Simulation summary

GGA-PBEsol run on monoclinic SnN₃Cl (P2₁/m, no. 11) finished: mean bond length between the Sn site and its 9 nearest neighbours = 2.853 angstrom